First-principles data

TlCu6O8I in Fm-3m by HSE06 → sizes of the largest moments within atomic spheres (Cu) 0.57 μB